Q: What does LAK on r²SCAN geometries give for an O atom (bonded to 2 Ga and 1 Zn; 3.61 Å from the defect) at interstitial H (charge -1; as H on metal; nearest metals Ga at 1.5 Å, Zn at 2.6 Å, Ga at 3.0 Å, Ga at 3.0 Å and Ga at 3.1 Å) in amorphous multicomponent oxide with In, Ga and Zn cations in a mole ratio of 1:3:2 (remark: such values missed their lab check; a learned potential made the glass; usually not the lowest form at this charge)?
A: The nuclear quadrupole coupling constant C_Q of ¹⁷O is 4.52 MHz.

Q: What does DFT-r2SCAN give for an O atom (bonded to 2 In and 1 Zn; 3.29 Å from the defect) at an O vacancy holding one H (charge +1; as H on metal; the missing O was bonded to 1 In and 3 Zn; nearest metals Zn at 2.0 Å, Zn at 2.1 Å, Zn at 2.4 Å, In at 2.5 Å and In at 3.0 Å) in amorphous In-Ga-Zn oxide (In:Ga:Zn = 3:1:1) (remark: not checked against measurements; a learned potential made the glass; without the cell's charged background, about 0.2 eV higher per unit of positive charge; with the core hole its sign may differ)?
A: The initial-state chemical shift of the O 1s binding energy from its mean in the defect-free film is 0.11 eV and the O 1s BE shift (initial state only, same atom, defective minus pristine) is 0.29 eV.

Q: What does DFT-PBEsol give for the polar Pca2₁ phase of ZrO2 with 6.25 cat.% Ba and 6.25 cat.% W (stress-free, one quasi-random Zr28Ba2W2O64 cell) (remark: not checked against measurements; uncertain, as one strain is very soft)?
A: The Hill bulk modulus, BH is 151 GPa and the isotropic aggregate shear modulus, (GV + GR)/2 is 75 GPa.

Q: What does DFT (LDA) give for a 4-layer stack of H-MoTe2 in AbA BaB AbA BaB stacking (sites lettered from the bottom, anions in capitals) (remark: not checked against measurements; the LDA lacks long-range dispersion)?
A: The layer-layer binding energy per vdW interface is 15.56 meV/Å².

Q: What does DFT (LDA) give for AlN (wurtzite), Li content 4.17% and V content 4.17% of cation sites (stress-free, one quasi-random Al44Li2V2N48 cell)?
A: The static relative permittivity εr normal to c at constant strain is 8.99 and the static dielectric constant along c at fixed strain is 11.16.

Task: estimate the B2GP-PLYP-D3(BJ)//ωB97X-D3(BJ) result for the gas-phase dissociation Ni(vtms)(CO)2 → Ni(CO)2 + SiMe3(vinyl) (vtms: vinyltrimethylsilane) (remark: not checked against measurements).
Answer: bond dissociation energy at 0 K 1.75 eV

Q: What does r²SCAN ΔSCF give for a Zr atom (bonded to 6 O at 1.99 to 2.43 Å and 1 Pt at 3.26 Å; 2.9 Å into the amorphous ZrO2 from the electrode's outer plane) in a stack of metal-insulator-metal structure with Pt(111) electrodes and an amorphous ZrO2 dielectric (remark: atoms' shifts narrowly missed their lab check; one small model of the interface; the shift's zero is unsure by a few tenths of an eV)?
A: The core-level shift (CLS) of Zr 3d from its mean binding energy in amorphous ZrO2 between 3 and 5.5 Å from the metal is -0.39 eV.

Q: What does r²SCAN+rVV10 give for a free-standing ZrO2 slab (parent phase: monoclinic P21/c, orientation: (111), cation layers: 5) (at -1.5% biaxial strain, bare) (remark: not checked against measurements; the k-mesh can miss a band edge)?
A: The IP (average of both sides) is 7.21 eV, the electron affinity E_vac − EC (avg. of both sides) is 2.96 eV and the calculated band gap (counting any surface states) is 4.25 eV.